First-principles data

LDA predicts that Mn (space group Im-3m) (remark: not the ground state; doubtful) has a compression modulus of 328 GPa. In experiments on Mn (α, I-43m), the bulk modulus is 120 GPa.